Simulation summary

harmonic transition-state theory on r2SCAN+rVV10//rev-vdW-DF2 run on Al(CH₃)₂Cl* + TiBr₄* -> Al(CH₃)₂BrCl* + TiBr₃* on γ-TiAl(110) with Al termination (remark: the same calculation in rev-vdW-DF2 missed its lab check on barriers; the energy of spin polarization is rev-vdW-DF2's; the program warned about an electronic state; close to its periodic image, so may depend on the cell's size; only an estimate, as no saddle converged; the slab's lower magnetic state isn't used; further bonds break past the saddle) finished: log₁₀(k_1/s⁻¹), forward step, per site with θ = 1 for each adsorbed reactant, T = 200 °C = 0.5, log₁₀(k_1/s⁻¹), forward step, per site with θ = 1 for each adsorbed reactant, T = 300 °C = 2.4, log₁₀(k_1/s⁻¹), forward step, per site with θ = 1 for each adsorbed reactant, T = 400 °C = 3.8, base-10 logarithm of the per-site reverse rate constant in s⁻¹ at 300 °C and unit coverages = 5.7
harmonic transition-state theory on r2SCAN+rVV10//rev-vdW-DF2 run on reaction Al(Me-amd)* → Al* + Me-amd* on Al-terminated θ-CuAl2(001), Me-amd: N,N'-dimethylacetamidinate (remark: the same calculation in rev-vdW-DF2 missed its lab check on barriers) finished: base-10 logarithm of the forward reaction rate constant in s⁻¹ at 200 °C = 8.8, base-10 logarithm of the forward reaction rate constant in s⁻¹ at 300 °C = 9.7, base-10 logarithm of the forward reaction rate constant in s⁻¹ at 400 °C = 10.4, base-10 logarithm of the per-site reverse rate constant in s⁻¹ at 300 °C and unit coverages = 6.4
harmonic transition-state theory on rev-vdW-DF2 run on *CH₂C(CH)O + *O → *CH₂C(C)O + *OH on Rh(111) (remark: this method missed its lab check on barriers) finished: log₁₀(k_1/s⁻¹), forward step, per site with θ = 1 for each adsorbed reactant, T = 200 °C = 0.5, log₁₀(k_1/s⁻¹), forward step, per site with θ = 1 for each adsorbed reactant, T = 300 °C = 2.7, log₁₀(k_1/s⁻¹), forward step, per site with θ = 1 for each adsorbed reactant, T = 400 °C = 4.3, base-10 logarithm of the per-site reverse rate constant in s⁻¹ at 300 °C and unit coverages = 4.1
harmonic transition-state theory on optB88-vdW//rev-vdW-DF2 run on reaction ScCp2* + AlH3Cl* → ScHCp2* + AlH2Cl* on Al/Sc-terminated Al3Sc(111) (remark: the same calculation in rev-vdW-DF2 missed its lab check on barriers; only an estimate, as no saddle converged) finished: log₁₀(k_1/s⁻¹), forward step, per site with θ = 1 for each adsorbed reactant, T = 200 °C = 11.1, log₁₀(k_1/s⁻¹), forward step, per site with θ = 1 for each adsorbed reactant, T = 300 °C = 11.2, log₁₀(k_1/s⁻¹), forward step, per site with θ = 1 for each adsorbed reactant, T = 400 °C = 11.4, base-10 logarithm of the per-site reverse rate constant in s⁻¹ at 300 °C and unit coverages = 8.4
harmonic transition-state theory on RPBE//rev-vdW-DF2 run on CH₃NC* dissociation into CH₂NC* + H* on ScSi(010) (Sc/Si termination, c < a < b setting) finished: base-10 logarithm of the forward reaction rate constant in s⁻¹ at 200 °C = 2.0, base-10 logarithm of the forward reaction rate constant in s⁻¹ at 300 °C = 3.9, base-10 logarithm of the forward reaction rate constant in s⁻¹ at 400 °C = 5.3, base-10 logarithm of the per-site reverse rate constant in s⁻¹ at 300 °C and unit coverages = 6.9
harmonic transition-state theory on rev-vdW-DF2 run on the reaction SiClF3* → SiClF2* + F* on Si-terminated C49-TiSi2(021) (axes a < c < b) (remark: this method missed its lab check on barriers; DFT didn't follow the whole path) finished: base-10 logarithm of the forward reaction rate constant in s⁻¹ at 200 °C = 6.4, base-10 logarithm of the forward reaction rate constant in s⁻¹ at 300 °C = 7.3, base-10 logarithm of the forward reaction rate constant in s⁻¹ at 400 °C = 8.0, base-10 logarithm of the per-site reverse rate constant in s⁻¹ at 300 °C and unit coverages = 3.4, log10 of the fraction of gas-phase collisions with the surface that lead to reaction at 300 °C = -6.6
harmonic transition-state theory on RPBE//rev-vdW-DF2 run on H-transfer step from adsorbed CH₂CHCHC to the Ir(111) surface, CH₂CHCHC* → CHCHCHC* + H* finished: base-10 logarithm of the forward reaction rate constant in s⁻¹ at 200 °C = 7.8, base-10 logarithm of the forward reaction rate constant in s⁻¹ at 300 °C = 8.7, base-10 logarithm of the forward reaction rate constant in s⁻¹ at 400 °C = 9.3, base-10 logarithm of the per-site reverse rate constant in s⁻¹ at 300 °C and unit coverages = 8.1
harmonic transition-state theory on optB88-vdW//rev-vdW-DF2 run on MoOI₃* → MoOI₂* + I* on Mo(110) precovered with 8.0 O/nm², A = 1.12 nm² (remark: the same calculation in rev-vdW-DF2 missed its lab check on clean surfaces' barriers; the layer rearranges into a higher form than its reference, and a lower one may exist; the barrier may be too high, as the path starts above the reactants' lowest state; the saddle has no imaginary mode on a rigid slab) finished: base-10 logarithm of the forward reaction rate constant in s⁻¹ at 200 °C = 6.0, base-10 logarithm of the forward reaction rate constant in s⁻¹ at 300 °C = 7.2, base-10 logarithm of the forward reaction rate constant in s⁻¹ at 400 °C = 8.0, base-10 logarithm of the per-site reverse rate constant in s⁻¹ at 300 °C and unit coverages = 5.7
harmonic transition-state theory on r2SCAN+rVV10//rev-vdW-DF2 run on bond cleavage in SiH₂N(CH₃)₂* yielding N(CH₃)₂* and SiH₂* on a hexagonal MoSi₂(101̄1) surface terminated by Si atoms (remark: the same calculation in rev-vdW-DF2 missed its lab check on barriers; the surface itself rearranges; further bonds break past the saddle) finished: base-10 logarithm of the forward reaction rate constant in s⁻¹ at 200 °C = 8.4, base-10 logarithm of the forward reaction rate constant in s⁻¹ at 300 °C = 9.2, base-10 logarithm of the forward reaction rate constant in s⁻¹ at 400 °C = 9.7
harmonic transition-state theory on optB88-vdW//rev-vdW-DF2 run on reaction Mo((CH3)3CNH)((CH3)3CN)(NH2)* → Mo((CH3)3CNH2)((CH3)3CN)(NH)* on Mo/N-terminated β-Mo2N(001) (remark: the same calculation in rev-vdW-DF2 missed its lab check on barriers; the program warned about an electronic state) finished: base-10 logarithm of the forward reaction rate constant in s⁻¹ at 200 °C = -0.3, base-10 logarithm of the forward reaction rate constant in s⁻¹ at 300 °C = 2.3, base-10 logarithm of the forward reaction rate constant in s⁻¹ at 400 °C = 4.1
harmonic transition-state theory on optB88-vdW//rev-vdW-DF2 run on cleavage of fluorine from surface-bound CH₃F, with CH₃ and F both staying adsorbed, on Mo₃Si(110) terminated by silicon (remark: the same calculation in rev-vdW-DF2 missed its lab check on barriers; a structure isn't fully relaxed) finished: base-10 logarithm of the forward reaction rate constant in s⁻¹ at 200 °C = 5.2, base-10 logarithm of the forward reaction rate constant in s⁻¹ at 300 °C = 6.6, base-10 logarithm of the forward reaction rate constant in s⁻¹ at 400 °C = 7.6, base-10 logarithm of the per-site reverse rate constant in s⁻¹ at 300 °C and unit coverages = -10.1, log10 of the fraction of gas-phase collisions with the surface that lead to reaction at 300 °C = -5.5
harmonic transition-state theory on rev-vdW-DF2 run on the reaction CH3NCHO* + O* → CH3NCO* + OH* on Cu(111) (remark: this method missed its lab check on barriers) finished: log₁₀(k_1/s⁻¹), forward step, per site with θ = 1 for each adsorbed reactant, T = 200 °C = -1.7, log₁₀(k_1/s⁻¹), forward step, per site with θ = 1 for each adsorbed reactant, T = 300 °C = 0.9, log₁₀(k_1/s⁻¹), forward step, per site with θ = 1 for each adsorbed reactant, T = 400 °C = 2.8, base-10 logarithm of the per-site reverse rate constant in s⁻¹ at 300 °C and unit coverages = 2.4